Ag2NiSn (Pmn21) by SevenNet-l3i5 (machine-learned potential) -> volume 17.1 A^3/atom
Sb2Ge3O9 (P6_3/m), freestanding sheet, layer count 2 by DFT (LDA) -> electron band mass 1.97 m_0
MgZnSe2 (P-4m2), Ga substituting for Mg, substitution level 1/8 by MACE-MPA-0 (machine-learned potential) -> ΔE_sub 1.69 eV
alpha-quartz GeO2 (P3_221), (0001) surface, film thickness 9.5 Å by HSE06@PBE -> calculated direct band gap 5.476 eV; vs measured: bulk GeO2 (hexagonal, quartz type, P3121): band gap = 6.6 eV
HfZr7N8 (C2/m) by DFT-PBEsol -> density of states within about 0.4 eV of the Fermi energy 0.317 states/eV per atom
1T-HfS2, freestanding sheet, layer count 3 by DFT-PBEsol -> ionization potential 6.30 eV
BPC2 (P222_1), (110) surface, film thickness 5.7 Å by DFT-PBEsol -> surface energy per unit area 2.04 J/m2
rock-salt SrS (Fm-3m), (110) surface, film thickness 8.5 Å by DFT-r2SCAN -> E_vac − E_CBM 1.59 eV